{"formula": "gaseous SiH(N(CH2)(CH3))(N(CH3)2)2", "xc": "ωB97X-D3(BJ)", "electric dipole moment [D]": 0.51}
{"formula": "gaseous Pt(acac)2(NH2)2", "case": "acac: acetylacetonate", "xc": "ωB97X-D3(BJ)", "electric dipole moment [D]": 1.95}
{"formula": "gaseous NbCl4(OSiMe3)", "case": "name: tetrachloro(trimethylsiloxo)niobium", "xc": "ωB97M-V without VV10//ωB97X-D3(BJ)", "electric dipole moment [D]": 4.76}
{"formula": "gaseous WCl4F2", "xc": "ωB97X-D3(BJ)", "electric dipole moment [D]": 0.01}